Relaxed structures from a DFT study of interstitial N at the threading edge (a-type) dislocation in GaN (P63mc)

They can include metastable forms and reference structures, such as a clean host or a free molecule. Learned potentials proposed many of the starting structures, and made any amorphous part.

The defect in the perfect supercell (Ga336N337, net moment 1 μB), relaxed in r2SCAN:
673
Lattice="17.5099 -19.2996 0 20.6935 19.2996 0 0 0 10.3674" pbc="T T T"
Ga 17.492 -17.453 0.001
Ga 15.907 -14.699 0.001
Ga 19.084 -14.682 0.006
Ga 22.282 -14.697 0.001
Ga 17.502 -11.937 0
Ga 20.691 -11.94 0
Ga 23.878 -11.944 -0.001
Ga 1.531 -0.904 0.04
Ga 33.409 -0.918 0.001
Ga 36.58 -0.917 0.006
Ga 35.006 1.841 0.001
Ga 3.14 1.88 0.041
Ga 6.388 1.868 0.025
Ga 7.964 4.605 0
Ga 19.096 12.864 -0.001
Ga 22.277 12.857 -0.001
Ga 17.498 15.621 0
Ga 20.682 15.622 0.001
Ga 23.86 15.591 0.024
N 11.141 -11.951 1.948
N 14.323 -11.947 1.949
N 9.554 -9.199 1.944
N 12.736 -9.193 1.946
N 15.918 -9.189 1.948
N 7.967 -6.447 1.94
N 11.15 -6.439 1.941
N 14.332 -6.434 1.945
N 17.514 -6.432 1.947
N 20.697 -6.432 1.949
N 23.878 -6.433 1.95
N 6.378 -3.705 1.913
N 9.565 -3.683 1.932
N 12.746 -3.678 1.941
N 15.926 -3.676 1.945
N 19.107 -3.675 1.947
N 22.288 -3.675 1.949
N 25.468 -3.675 1.95
N 4.783 -0.925 1.857
N 7.99 -0.914 1.914
N 11.162 -0.919 1.94
N 14.339 -0.918 1.944
N 17.518 -0.917 1.946
N 20.697 -0.917 1.948
N 23.877 -0.917 1.949
N 27.057 -0.918 1.95
N 9.557 1.837 1.944
N 12.74 1.839 1.945
N 15.922 1.84 1.946
N 19.104 1.84 1.947
N 22.285 1.84 1.948
N 25.466 1.84 1.949
N 28.647 1.839 1.95
N 11.144 4.595 1.948
N 14.328 4.596 1.948
N 17.511 4.596 1.948
N 20.693 4.597 1.948
N 23.875 4.597 1.948
N 27.057 4.596 1.948
N 30.239 4.595 1.949
N 12.734 7.352 1.949
N 15.918 7.352 1.949
N 19.101 7.353 1.949
N 22.284 7.354 1.948
N 25.467 7.353 1.947
N 28.65 7.351 1.947
N 23.876 10.11 1.948
N 27.061 10.107 1.945
N 25.471 12.863 1.944
N 17.494 -17.455 1.956
N 15.909 -14.7 1.953
N 19.091 -14.695 1.958
N 22.284 -14.704 1.955
N 17.504 -11.942 1.952
N 20.692 -11.945 1.953
N 23.877 -11.946 1.953
N 19.103 -9.188 1.95
N 22.286 -9.189 1.951
N 25.469 -9.19 1.951
N 27.06 -6.433 1.95
N 30.242 -6.434 1.951
N 28.649 -3.676 1.95
N 31.831 -3.677 1.952
N 1.562 -0.905 1.977
N 30.236 -0.918 1.951
N 33.415 -0.918 1.953
N 36.594 -0.917 1.958
N 6.383 1.847 1.966
N 31.827 1.839 1.951
N 35.008 1.84 1.954
N 3.156 1.853 1.978
N 7.96 4.597 1.954
N 33.421 4.595 1.951
N 9.552 7.353 1.951
N 11.142 10.109 1.95
N 14.325 10.108 1.95
N 17.508 10.109 1.95
N 20.691 10.109 1.95
N 15.914 12.865 1.951
N 19.098 12.866 1.952
N 22.281 12.865 1.953
N 17.503 15.623 1.953
N 20.689 15.623 1.955
N 23.875 15.604 1.965
Ga 3.186 -1.831 2.525
Ga 6.386 -1.849 2.485
Ga 4.771 0.91 2.526
Ga 14.319 -15.622 2.591
Ga 17.5 -15.618 2.594
Ga 20.686 -15.609 2.602
Ga 12.732 -12.867 2.588
Ga 15.914 -12.863 2.59
Ga 19.097 -12.857 2.592
Ga 22.285 -12.864 2.592
Ga 11.146 -10.114 2.585
Ga 14.328 -10.109 2.587
Ga 17.51 -10.105 2.589
Ga 20.694 -10.107 2.59
Ga 23.878 -10.108 2.59
Ga 27.061 -10.109 2.589
Ga 9.56 -7.361 2.58
Ga 12.742 -7.355 2.583
Ga 15.923 -7.351 2.586
Ga 19.105 -7.351 2.588
Ga 22.287 -7.351 2.589
Ga 25.469 -7.352 2.589
Ga 28.651 -7.353 2.589
Ga 4.782 -4.599 2.584
Ga 7.974 -4.606 2.568
Ga 11.155 -4.601 2.577
Ga 14.336 -4.597 2.583
Ga 17.517 -4.595 2.586
Ga 20.697 -4.594 2.587
Ga 23.878 -4.595 2.588
Ga 27.059 -4.596 2.589
Ga 30.24 -4.596 2.59
Ga 9.569 -1.845 2.568
Ga 12.75 -1.84 2.58
Ga 15.928 -1.838 2.584
Ga 19.107 -1.837 2.586
Ga 22.287 -1.837 2.587
Ga 25.467 -1.838 2.588
Ga 28.646 -1.838 2.589
Ga 31.826 -1.839 2.591
Ga 35.005 -1.839 2.593
Ga 1.572 0.929 2.611
Ga 7.967 0.914 2.585
Ga 11.149 0.918 2.581
Ga 14.332 0.92 2.584
Ga 17.514 0.921 2.585
Ga 20.695 0.921 2.587
Ga 23.876 0.92 2.587
Ga 27.056 0.92 2.588
Ga 30.237 0.919 2.589
Ga 33.417 0.92 2.591
Ga 36.599 0.922 2.594
Ga 6.367 3.68 2.602
Ga 9.552 3.674 2.586
Ga 12.736 3.676 2.585
Ga 15.92 3.677 2.586
Ga 19.102 3.678 2.587
Ga 22.284 3.678 2.587
Ga 25.466 3.677 2.587
Ga 28.648 3.677 2.588
Ga 31.83 3.677 2.589
Ga 7.96 6.435 2.591
Ga 11.143 6.432 2.588
Ga 14.326 6.433 2.587
Ga 17.509 6.434 2.587
Ga 20.693 6.435 2.587
Ga 23.875 6.435 2.587
Ga 27.058 6.434 2.586
Ga 30.241 6.433 2.587
Ga 12.733 9.189 2.589
Ga 15.916 9.19 2.588
Ga 19.1 9.19 2.588
Ga 22.284 9.192 2.587
Ga 25.468 9.191 2.585
Ga 28.653 9.188 2.584
Ga 14.323 11.946 2.589
Ga 17.506 11.947 2.59
Ga 20.69 11.946 2.59
Ga 23.877 11.948 2.586
Ga 27.063 11.945 2.581
Ga 15.912 14.703 2.591
Ga 19.095 14.704 2.592
Ga 22.279 14.702 2.601
Ga 20.674 17.459 2.602
N 6.444 -1.882 4.423
N 14.32 -15.622 4.544
N 17.502 -15.619 4.547
N 12.733 -12.868 4.541
N 15.916 -12.864 4.543
N 19.098 -12.858 4.544
N 22.284 -12.864 4.545
N 11.148 -10.116 4.537
N 14.33 -10.111 4.539
N 17.511 -10.105 4.541
N 20.695 -10.107 4.543
N 23.878 -10.109 4.543
N 27.06 -10.111 4.542
N 9.565 -7.365 4.531
N 12.745 -7.358 4.535
N 15.925 -7.352 4.538
N 19.106 -7.351 4.54
N 22.288 -7.352 4.542
N 25.469 -7.353 4.542
N 28.651 -7.354 4.542
N 4.779 -4.59 4.541
N 7.987 -4.618 4.519
N 11.163 -4.605 4.53
N 14.34 -4.598 4.535
N 17.518 -4.595 4.538
N 20.698 -4.595 4.54
N 23.878 -4.595 4.541
N 27.058 -4.596 4.542
N 30.239 -4.597 4.543
N 9.587 -1.85 4.518
N 3.172 -1.831 4.502
N 12.756 -1.842 4.531
N 15.931 -1.839 4.536
N 19.108 -1.838 4.539
N 22.287 -1.838 4.54
N 25.467 -1.838 4.541
N 28.646 -1.839 4.542
N 31.826 -1.84 4.543
N 35.005 -1.84 4.545
N 4.764 0.921 4.503
N 7.958 0.913 4.541
N 11.147 0.919 4.535
N 14.331 0.92 4.537
N 17.514 0.921 4.538
N 20.695 0.921 4.54
N 23.876 0.92 4.54
N 27.056 0.919 4.541
N 30.237 0.919 4.542
N 33.418 0.919 4.544
N 36.601 0.922 4.547
N 9.551 3.673 4.54
N 12.736 3.676 4.538
N 15.919 3.678 4.539
N 19.102 3.678 4.54
N 22.284 3.678 4.54
N 25.466 3.677 4.54
N 28.648 3.676 4.541
N 31.83 3.676 4.542
N 7.958 6.431 4.544
N 11.142 6.432 4.541
N 14.326 6.433 4.54
N 17.509 6.435 4.54
N 20.693 6.435 4.54
N 23.875 6.435 4.54
N 27.058 6.434 4.539
N 30.242 6.432 4.54
N 12.733 9.189 4.542
N 15.916 9.19 4.542
N 19.1 9.191 4.542
N 22.284 9.193 4.541
N 25.467 9.191 4.538
N 28.653 9.189 4.537
N 14.323 11.946 4.542
N 17.506 11.947 4.543
N 20.691 11.949 4.543
N 27.062 11.947 4.535
N 23.878 11.951 4.54
N 15.911 14.703 4.544
N 19.095 14.704 4.545
N 20.676 17.46 4.549
N 20.687 -15.612 4.55
N 1.577 0.926 4.56
N 6.363 3.672 4.555
N 22.284 14.71 4.554
Ga 4.832 -0.956 4.959
Ga 6.397 -3.693 5.143
Ga 7.99 -0.936 5.143
Ga 17.495 -17.455 5.192
Ga 15.91 -14.701 5.183
Ga 19.091 -14.695 5.183
Ga 22.282 -14.701 5.188
Ga 11.142 -11.951 5.178
Ga 14.324 -11.947 5.18
Ga 17.505 -11.941 5.181
Ga 20.692 -11.944 5.183
Ga 23.877 -11.947 5.182
Ga 9.556 -9.2 5.174
Ga 12.738 -9.194 5.176
Ga 15.919 -9.188 5.178
Ga 19.103 -9.188 5.18
Ga 22.287 -9.189 5.181
Ga 25.469 -9.19 5.181
Ga 7.973 -6.45 5.165
Ga 11.153 -6.441 5.171
Ga 14.334 -6.435 5.175
Ga 17.515 -6.432 5.178
Ga 20.697 -6.432 5.179
Ga 23.878 -6.433 5.18
Ga 27.06 -6.434 5.181
Ga 30.241 -6.435 5.181
Ga 9.572 -3.687 5.162
Ga 12.75 -3.679 5.171
Ga 15.928 -3.676 5.176
Ga 19.108 -3.675 5.178
Ga 22.288 -3.675 5.179
Ga 25.468 -3.676 5.18
Ga 28.649 -3.677 5.181
Ga 31.829 -3.677 5.182
Ga 1.58 -0.918 5.173
Ga 11.167 -0.922 5.165
Ga 14.342 -0.919 5.173
Ga 17.519 -0.917 5.177
Ga 20.697 -0.917 5.178
Ga 23.877 -0.918 5.179
Ga 27.056 -0.918 5.18
Ga 30.236 -0.919 5.181
Ga 33.414 -0.919 5.182
Ga 36.593 -0.917 5.183
Ga 3.177 1.842 5.173
Ga 6.353 1.821 5.175
Ga 9.552 1.834 5.178
Ga 12.739 1.838 5.175
Ga 15.922 1.84 5.177
Ga 19.104 1.84 5.178
Ga 22.285 1.84 5.179
Ga 25.466 1.84 5.179
Ga 28.647 1.839 5.18
Ga 31.827 1.839 5.182
Ga 35.008 1.84 5.184
Ga 7.959 4.592 5.18
Ga 11.143 4.593 5.178
Ga 14.327 4.595 5.178
Ga 17.511 4.597 5.178
Ga 20.693 4.597 5.179
Ga 23.875 4.597 5.179
Ga 27.057 4.596 5.179
Ga 30.239 4.595 5.18
Ga 33.422 4.595 5.181
Ga 9.551 7.351 5.181
Ga 12.734 7.351 5.18
Ga 15.917 7.352 5.179
Ga 19.101 7.353 5.179
Ga 22.284 7.355 5.179
Ga 25.467 7.353 5.178
Ga 28.65 7.351 5.178
Ga 11.142 10.108 5.181
Ga 14.324 10.108 5.181
Ga 17.508 10.109 5.181
Ga 20.692 10.11 5.18
Ga 23.877 10.112 5.178
Ga 27.061 10.108 5.175
Ga 15.914 12.865 5.182
Ga 19.098 12.866 5.182
Ga 22.285 12.868 5.18
Ga 25.472 12.87 5.177
Ga 17.502 15.622 5.183
Ga 20.685 15.623 5.188
Ga 23.881 15.643 5.175
N 5.24 -1.185 6.798
N 17.481 -17.447 7.144
N 15.902 -14.696 7.136
N 19.067 -14.667 7.134
N 22.28 -14.694 7.143
N 11.141 -11.955 7.131
N 14.321 -11.946 7.133
N 17.497 -11.932 7.134
N 20.691 -11.94 7.137
N 23.879 -11.944 7.136
N 9.559 -9.211 7.126
N 12.738 -9.196 7.129
N 15.917 -9.186 7.131
N 19.103 -9.187 7.133
N 22.287 -9.188 7.134
N 25.47 -9.189 7.134
N 7.985 -6.484 7.117
N 11.156 -6.447 7.125
N 14.335 -6.435 7.128
N 17.516 -6.432 7.131
N 20.697 -6.431 7.133
N 23.879 -6.432 7.133
N 27.06 -6.433 7.134
N 30.241 -6.435 7.134
N 6.438 -3.786 7.1
N 9.585 -3.694 7.118
N 12.756 -3.679 7.125
N 15.931 -3.675 7.129
N 19.109 -3.674 7.131
N 22.288 -3.674 7.132
N 25.468 -3.675 7.133
N 28.648 -3.676 7.134
N 31.828 -3.677 7.135
N 1.475 -0.904 7.124
N 8.097 -0.924 7.1
N 11.205 -0.915 7.117
N 14.354 -0.916 7.126
N 17.523 -0.916 7.129
N 20.699 -0.916 7.131
N 23.877 -0.917 7.132
N 27.055 -0.918 7.133
N 30.232 -0.918 7.134
N 33.402 -0.917 7.135
N 36.556 -0.91 7.134
N 6.342 1.831 7.139
N 9.549 1.838 7.13
N 12.741 1.841 7.128
N 15.924 1.841 7.13
N 19.105 1.841 7.131
N 22.286 1.841 7.132
N 25.466 1.84 7.132
N 28.645 1.839 7.133
N 31.824 1.84 7.134
N 35.001 1.844 7.136
N 3.115 1.924 7.126
N 7.962 4.598 7.133
N 11.144 4.595 7.132
N 14.328 4.597 7.131
N 17.511 4.597 7.131
N 20.694 4.598 7.132
N 23.875 4.597 7.132
N 27.056 4.596 7.132
N 30.237 4.595 7.132
N 33.418 4.596 7.134
N 28.649 7.35 7.13
N 9.552 7.353 7.134
N 12.734 7.351 7.133
N 15.918 7.352 7.133
N 19.101 7.353 7.132
N 22.284 7.354 7.132
N 25.466 7.352 7.131
N 11.142 10.109 7.134
N 14.324 10.108 7.134
N 17.507 10.108 7.134
N 20.691 10.109 7.133
N 23.876 10.111 7.132
N 27.059 10.105 7.128
N 15.913 12.864 7.135
N 19.096 12.863 7.135
N 22.282 12.863 7.133
N 25.466 12.871 7.13
N 17.498 15.622 7.137
N 20.678 15.621 7.142
N 23.867 15.649 7.138
Ga 14.314 -15.62 7.775
Ga 17.492 -15.611 7.778
Ga 20.653 -15.557 7.779
Ga 12.732 -12.868 7.772
Ga 15.911 -12.86 7.774
Ga 22.285 -12.855 7.777
Ga 19.087 -12.839 7.777
Ga 11.149 -10.12 7.769
Ga 14.329 -10.11 7.771
Ga 17.507 -10.099 7.773
Ga 20.695 -10.103 7.774
Ga 23.879 -10.106 7.774
Ga 27.061 -10.109 7.773
Ga 9.573 -7.381 7.765
Ga 12.747 -7.359 7.767
Ga 15.924 -7.35 7.77
Ga 22.288 -7.35 7.772
Ga 25.469 -7.352 7.773
Ga 28.651 -7.353 7.773
Ga 19.106 -7.349 7.771
Ga 8.02 -4.667 7.758
Ga 4.784 -4.582 7.761
Ga 11.172 -4.61 7.761
Ga 14.343 -4.598 7.767
Ga 17.519 -4.595 7.769
Ga 20.698 -4.594 7.771
Ga 23.878 -4.595 7.772
Ga 27.058 -4.596 7.772
Ga 30.238 -4.597 7.773
Ga 6.644 -1.993 7.758
Ga 9.648 -1.853 7.759
Ga 12.775 -1.841 7.765
Ga 15.937 -1.838 7.768
Ga 19.11 -1.837 7.77
Ga 22.288 -1.837 7.771
Ga 25.466 -1.838 7.772
Ga 28.644 -1.839 7.773
Ga 31.818 -1.839 7.774
Ga 34.983 -1.84 7.777
N 4.426 -0.723 7.773
Ga 1.565 0.933 7.775
Ga 7.956 0.905 7.762
Ga 11.15 0.92 7.763
Ga 14.333 0.921 7.767
Ga 17.515 0.921 7.769
Ga 20.695 0.921 7.77
Ga 23.876 0.92 7.771
Ga 27.055 0.92 7.772
Ga 30.235 0.919 7.773
Ga 33.413 0.921 7.775
Ga 36.588 0.926 7.778
Ga 6.373 3.69 7.774
Ga 9.553 3.674 7.772
Ga 12.737 3.677 7.769
Ga 15.92 3.678 7.769
Ga 19.103 3.678 7.77
Ga 22.284 3.678 7.771
Ga 25.465 3.677 7.771
Ga 28.647 3.677 7.771
Ga 31.828 3.677 7.772
Ga 7.961 6.437 7.774
Ga 11.143 6.432 7.772
Ga 14.326 6.433 7.771
Ga 17.509 6.434 7.771
Ga 20.693 6.435 7.771
Ga 23.875 6.434 7.77
Ga 27.057 6.433 7.77
Ga 30.241 6.432 7.77
Ga 12.733 9.189 7.772
Ga 15.916 9.189 7.772
Ga 19.099 9.19 7.772
Ga 22.284 9.192 7.771
Ga 25.467 9.19 7.769
Ga 28.652 9.187 7.767
Ga 14.322 11.945 7.773
Ga 17.505 11.945 7.774
Ga 20.689 11.945 7.773
Ga 23.878 11.948 7.771
Ga 27.062 11.944 7.763
Ga 15.908 14.701 7.774
Ga 19.087 14.698 7.777
Ga 22.273 14.692 7.773
Ga 20.61 17.462 7.779
Ga 2.933 -1.881 7.889
Ga 4.691 1.152 7.892
N 14.318 -15.621 9.728
N 17.499 -15.614 9.731
N 20.673 -15.591 9.733
N 12.733 -12.867 9.725
N 15.914 -12.862 9.727
N 22.284 -12.858 9.73
N 19.094 -12.849 9.729
N 11.147 -10.115 9.722
N 14.329 -10.109 9.723
N 17.51 -10.102 9.725
N 20.694 -10.104 9.727
N 23.878 -10.107 9.727
N 27.061 -10.108 9.726
N 9.564 -7.365 9.718
N 12.744 -7.357 9.72
N 15.924 -7.351 9.722
N 22.288 -7.351 9.725
N 25.469 -7.352 9.726
N 28.651 -7.353 9.726
N 19.106 -7.35 9.724
N 4.77 -4.593 9.713
N 7.983 -4.617 9.709
N 11.161 -4.604 9.714
N 14.339 -4.597 9.719
N 17.518 -4.595 9.722
N 20.698 -4.594 9.724
N 23.878 -4.595 9.725
N 27.058 -4.596 9.726
N 30.238 -4.597 9.726
N 6.423 -1.868 9.678
N 9.585 -1.846 9.709
N 12.755 -1.841 9.718
N 15.93 -1.838 9.721
N 19.108 -1.837 9.723
N 22.287 -1.837 9.724
N 25.466 -1.838 9.725
N 28.645 -1.839 9.726
N 31.822 -1.84 9.727
N 34.995 -1.84 9.73
N 1.578 0.926 9.732
N 7.956 0.923 9.714
N 11.148 0.918 9.717
N 14.332 0.92 9.72
N 17.514 0.921 9.722
N 20.695 0.921 9.723
N 23.875 0.92 9.724
N 27.056 0.919 9.725
N 30.236 0.919 9.726
N 33.416 0.919 9.728
N 36.595 0.921 9.732
N 6.373 3.696 9.727
N 9.552 3.678 9.725
N 12.736 3.677 9.722
N 15.919 3.677 9.723
N 19.102 3.678 9.723
N 22.284 3.678 9.724
N 25.466 3.677 9.724
N 28.648 3.677 9.724
N 31.829 3.677 9.726
N 7.961 6.44 9.726
N 11.143 6.433 9.725
N 14.326 6.433 9.724
N 17.509 6.434 9.724
N 20.692 6.435 9.724
N 23.875 6.434 9.723
N 27.058 6.433 9.723
N 30.241 6.433 9.723
N 12.733 9.189 9.725
N 15.916 9.19 9.725
N 19.098 9.189 9.725
N 22.284 9.191 9.724
N 25.468 9.19 9.722
N 28.653 9.189 9.721
N 14.322 11.946 9.726
N 17.504 11.945 9.727
N 20.686 11.942 9.726
N 23.875 11.947 9.725
N 27.063 11.946 9.717
N 15.909 14.702 9.727
N 19.09 14.702 9.73
N 22.268 14.69 9.726
N 20.651 17.462 9.733
N 3.074 -1.882 9.815
N 4.759 1.034 9.818
Ga 4.759 -0.911 10.141
Ga 6.381 -3.7 10.339
Ga 9.568 -3.685 10.348
Ga 7.989 -0.918 10.34
Ga 11.141 -11.951 10.363
Ga 14.322 -11.946 10.364
Ga 9.555 -9.199 10.36
Ga 12.737 -9.193 10.361
Ga 15.918 -9.187 10.363
Ga 19.103 -9.187 10.364
Ga 22.287 -9.188 10.365
Ga 25.47 -9.189 10.365
Ga 7.97 -6.449 10.357
Ga 11.153 -6.44 10.356
Ga 14.333 -6.434 10.36
Ga 17.515 -6.432 10.362
Ga 20.697 -6.431 10.363
Ga 23.878 -6.432 10.364
Ga 27.06 -6.433 10.364
Ga 30.241 -6.434 10.365
Ga 12.748 -3.679 10.356
Ga 15.928 -3.676 10.36
Ga 19.108 -3.675 10.362
Ga 22.288 -3.675 10.363
Ga 25.468 -3.676 10.364
Ga 28.648 -3.676 10.365
Ga 31.828 -3.677 10.366
Ga 11.165 -0.92 10.357
Ga 14.341 -0.918 10.359
Ga 17.518 -0.917 10.361
Ga 20.697 -0.917 10.362
Ga 23.877 -0.917 10.363
Ga 27.056 -0.918 10.364
Ga 30.234 -0.919 10.366
Ga 9.555 1.836 10.356
Ga 12.739 1.838 10.358
Ga 15.922 1.84 10.36
Ga 19.104 1.84 10.362
Ga 22.285 1.84 10.363
Ga 25.466 1.84 10.363
Ga 28.646 1.839 10.364
Ga 31.826 1.839 10.365
Ga 11.145 4.595 10.363
Ga 14.328 4.595 10.362
Ga 17.511 4.596 10.362
Ga 20.693 4.597 10.362
Ga 23.875 4.597 10.362
Ga 27.057 4.596 10.363
Ga 30.238 4.596 10.363
Ga 33.42 4.596 10.365
Ga 9.553 7.355 10.365
Ga 12.734 7.352 10.363
Ga 15.917 7.352 10.363
Ga 19.1 7.352 10.363
Ga 22.284 7.353 10.363
Ga 25.467 7.353 10.362
Ga 28.65 7.351 10.361
Ga 11.142 10.11 10.364
Ga 14.324 10.108 10.364
Ga 17.507 10.108 10.364
Ga 20.69 10.106 10.364
Ga 23.876 10.109 10.362
Ga 27.061 10.108 10.358
Ga 15.913 12.864 10.366
Ga 25.471 12.866 10.356
